Crystal & Space group & System & Theory & Cell volume per atom [A^3/atom] \\
\hline
AgNaBeF4 & P63 & - & DFT-r2SCAN & 13.2 \\
hexagonal ordered Ge0.75Si0.25 & #186 & - & DFT-r2SCAN & 22.1 \\
monoclinic ordered Ge0.25Si0.75O2 & #12 & under biaxial strain of -1.5% in the (100) plane & PET-MAD-S 1.6 (machine-learned potential) & 8.0 \\
InAlSb2 & P-4m2 & - & DFT-r2SCAN & 32.2 \\